First-principles data

With r2SCAN+rVV10, we obtain for the reaction SiF4(g) → SiF3* + F* (dissociative adsorption) at two bonded surface atoms (bare Si and bare Si) on Si(110) (rest of the surface covered with H) (cell area 1.25 nm²) a Si-Si distance at the transition state (a bond that the reaction forms) of 2.84 Å, a TS bond length of the new F-Si bond of 2.09 angstrom and a saddle-point distance R(Si···F) of the bond broken in the reaction of 1.69 angstrom.